compound & symmetry & system & functional & remark & result \\
\hline
monoclinic PbGeP₂O₈ & C2/c & neutral P on the Ge site, supercell size: 48 atoms & hybrid DFT (HSE06) & - & theoretical maximum gap around the Fermi energy 3.567 eV; theoretical HOMO-LUMO energy gap ΔEHL 1.452 eV; total spin moment ms of the cell 1 Bohr magnetons; maximum atom-resolved spin moment 0.301 Bohr magnetons \\
tetragonal Sr₂CoOsO₆ & - & neutral Co vacancy defect, 40-atom cell, μi = μi(pure element) & DFT (PBEsol) & doubtful & formation energy 0.84 eV \\
cubic PdCuZnAl & F-43m & - & hybrid DFT (HSE06) & - & theoretical VBM–CBM gap 0.00 eV \\
(100) orthorhombic CdHgOSe surface & Pca2₁ & d_slab = 10.0 Å & hybrid DFT (HSE06) & - & theoretical minimum direct band gap 1.243 eV \\
tetragonal SrCo₂N₂ & I4/mcm & neutral Co vacancy defect, 30-atom cell, μi = μi(pure element) & SevenNet-l3i5 (machine-learned potential) & - & formation energy 0.42 eV \\
(101) tetragonal Pd₃Cu₂ surface & P4/mmm & d_slab = 10.8 Å & DFT (r2SCAN) & doubtful & N(E) within ~0.2 eV of EF 0.848 states/eV per atom \\
orthorhombic Mg₃V₂O₈ & Cmce & Co at the vanadium position, sublattice concentration 1/4 & DFT (PBEsol) & - & substitution energy E_sub 7.77 eV \\
PdNiSn & P-62m & (10-10) surface, 18.4 Å film & SG4 & - & workfunction 4.57 eV \\
(11-20) trigonal ordered In₀.₅Al₀.₅P₀.₅Sb₀.₅ surface & P3m1 & d_slab = 10.6 Å & HISS & - & theoretical VBM–CBM gap 1.58 eV \\
LaAl₂Ge₂ & - & (11-20) film, around 8 angstroms thick, outermost lanthanum swapped out for magnesium & DFT (PBEsol) & - & mean distance to the closest neighbouring atom 2.607 Å; geometric thickness (center to center of the outermost atoms) 6.705 Å; substituent–host NN distance in the slab 2.757 Å \\
(110) tetragonal Ti₂MnFe surface & P4/mmm & d_slab = 6.2 Å & DFT (PBEsol) & - & surface formation energy 2.83 J/m2 \\
orthorhombic LiCe₂O₃H & Immm & - & DFT (PBEsol) & - & volume per atom 11.2 Å³/atom \\
(110) cubic ScHfCuGa surface & F-43m & d_slab = 9.2 Å & rMS-RPBEl & - & net magnetization 0.00 μB/atom \\
Ti4NbAl11 & P4mm & Ta substituting for Nb, 1 in 4 & SevenNet-0 (machine-learned potential) & - & substitution energy E_sub 0.32 eV \\
monoclinic TaW₂MoSe₈ & Cm & Te at the Se position (site 8 of 8), doped with 6.25% tellurium & r2SCAN+D3(BJ)-ATM & doubtful: the cells may differ in a second way, such as a distortion that only some of them made, so their differences needn't come from the stated change & N(E) within ~0.4 eV of EF 0.210 states/eV per atom \\
(100) tetragonal K₃OBr surface & P4/mbm & d_slab = 14.5 Å & r2SCAN+D3(BJ)-ATM & - & surface formation energy 0.37 J/m2 \\